Calculated properties

An Ag_C center in zincblende SiC (charge +3, no free-carrier scattering, 1e20 defects/cm³) was studied in r2SCAN + T-matrix and Boltzmann transport (remark: this method missed its lab check on dopants that give free carriers), where its average phonon-defect scattering rate at 2 THz due to the mass difference only equals 0.97 ns⁻¹, its average phonon-defect scattering rate at 3 THz due to the mass difference only equals 7.6 ns⁻¹, its average phonon-defect scattering rate at 4 THz due to the mass difference only equals 51 ns⁻¹, its average phonon-defect scattering rate at 6 THz due to the mass difference only equals 350 ns⁻¹, its average phonon-defect scattering rate at 8 THz due to the mass difference only equals 88 ns⁻¹ and its average phonon-defect scattering rate at 12 THz due to the mass difference only equals 71 ns⁻¹.